DFT results

rutile germanium dioxide, molybdenum substituting for germanium (MoGe), site fraction 1/8 / r2SCAN / substitution energy 0.1 eV
Ti4C2SbP in P-6m2, Sn substituting for Sb, 1 in 4 / PBEsol / substitution energy -0.3 eV
Ti4Ir7Si6 in Im-3m, Mg substituting for Ti, 1 in 8 / PBEsol / substitution energy 0.7 eV
Pb4SnSSe4 in R3m, chlorine substituting for sulfur (ClS), site fraction 1/4 / PBEsol / substitution energy -0.3 eV
δ-tungsten mononitride, magnesium substituting for tungsten (MgW), site fraction 1/18 / r2SCAN / substitution energy -3.5 eV
Au3SnSb2 in I4/mmm, Ga substituting for Sn, 1 in 5 / PET-OMAD-S (machine-learned potential) / substitution energy 0.1 eV
Fe2CoAl in F-43m, silicon substituting for aluminum (SiAl), site fraction 1/8 / PBEsol / substitution energy -0.8 eV
Hg3Zn4Te7 in P1, gallium substituting for zinc (GaZn) (site 2 of 4), site fraction 1/8 / r²SCAN+D3(BJ)-ATM (remark: doubtful) / substitution energy 1.0 eV
AlB2-type vanadium diboride, aluminum substituting for boron (Al_B), site fraction 1/16 / PBEsol / substitution energy 4.6 eV
TiCoNi2Al4 in P4/mmm, magnesium substituting for titanium (MgTi), site fraction 1/4 / r2SCAN / substitution energy 1.2 eV
PdPt2Sb2 in R-3m, gallium substituting for antimony (GaSb), site fraction 1/14 / PBEsol (remark: doubtful) / substitution energy 0.1 eV
InGa6As7 in Cm, Bi substituting for As (site 5 of 7), 1 in 21 / PBEsol / substitution energy 1.0 eV